Simulation summary

The Vac_{C}-Mg_{C} associate in carbon (Fd-3m) (charge -1, spin 3/2, about C2h symmetry, nucleus: C with 4 C at 1.53 to 1.55 Å, 2.41 Å from the atom with the most spin, mean of 4 alike, the lower in isotropic coupling's size of 2 such) was studied in DD-PBE0 on HSE06 geometries (remark: the ground state is unsure), where its carbon-13 contact hyperfine coupling equals 6.45 MHz, its dipolar part of the ¹³C hyperfine interaction, (A∥ − A_iso)/2 equals 1.22 MHz and its spin-up minus spin-down electron count in the atom's Voronoi cell equals 0.025 electrons.